Computed values

At the r2SCAN+rVV10 level, the reaction S-S + CH3OH → S-OCH3 + H-S of one molecule with one S-S bond in amorphous phase of GeS<sub>2</sub> (at one 2.06 Å bond picked for a low transition state, with the attacked S bonded to 1 S and 1 Ge, and the leaving S to 1 S and 1 Ge at an angle of 100° to the bond, with the molecule beside it, before it reacts) (remark: a learned potential made the glass) shows a net atomic charge on the attacked S (Bader) of -0.32 e, a Bader charge q(S) of the leaving atom of -0.31 e, an atoms-in-molecules (AIM) net charge of the molecule's oxygen of -1.16 e and a partial charge (Bader) on the transferred H of 0.61 e.